First-principles data

[MS-PBEl] Zn2Al3 [P-3m1], Ni substituting for Al (next to 6 Al and 6 Zn), 1 in 21: DOS within ~0.4 eV of EF = 0.394 states/eV per atom